Computed values

dimer-reconstructed Si(100)-(2×1) surface with each dimer atom capped by one H, etch step (*Si)SiBr3 + Br(g) → *Si• + SiBr4(g) (Br• breaking the last Si-Si back bond; once the site has reacted with 2 HBr), simulation cell with a 1.18 nm² cross-section parallel to the surface by RPBE//r2SCAN+rVV10 (remark: not checked against measurements; the path was followed in a higher electronic state) => energy to desorb the gaseous product -0.29 eV
gaseous Ru(CO)2(tBu-dad), name: dicarbonyl(1,4-di-tert-butyl-1,4-diazabutadiene)ruthenium by ωB97M-V//ωB97X-D3(BJ) (remark: a ground state's spin is unsure) => multiplicity of the electronic ground state 3
surface reaction Me-amd* + O* → CH3NC(CH3)NCH2* + OH* on Cu(111), Me-amd: N,N'-dimethylacetamidinate by optB88-vdW//rev-vdW-DF2 (remark: not checked against measurements) => reaction energy at infinite separation of the adsorbed species 0.12 eV
aqueous equilibrium [Ce(H2O)8]³⁺ + C4H4O4²⁻ ⇌ [Ce(C4H4O4)(H2O)8]⁺, ligand, in any protonation state: succinate by ωB97M-V/SMD//B3LYP-D4 with no outer waters (remark: this method missed its lab check; the method's mean absolute error on like measurements is 9.3 log units) => log10 K_assoc at T = 25 °C 14.3, ΔG° of reaction at 25 °C -81.4 kJ/mol